DFT results

[hybrid DFT (HSE06)] oxygen-vacancy–sulfur complex near the interface of an amorphous HfO₂ film on amorphous In₃GaZn₂O₈, 0.5 Å into the amorphous In3GaZn2O8 from interface 1 (remark: one site in one model; a metastable level; the glass itself may hold the carrier; includes a wider rearrangement of the stack; this method missed its lab check): transition level above valence band of amorphous In3GaZn2O8 (+6/+4) = 1.94 eV
[hybrid DFT (HSE06)] Al-site In near the a-Al₂O₃/a-In₃GaZn₂O₈ interface, 0.3 Å into the amorphous Al2O3 from interface 1, at a site bonded to 4 O (remark: one site in one model; the glass itself may hold the carrier; a charge may be bound only by the small cell; this method missed its lab check): transition level above valence band of amorphous In3GaZn2O8 (+1/0) = 0.83 eV, transition level below conduction band of amorphous In3GaZn2O8 (+1/0) = 1.43 eV, transition level above valence band of amorphous Al2O3 (+1/0) = 0.67 eV, transition level below conduction band of amorphous Al2O3 (+1/0) = 4.77 eV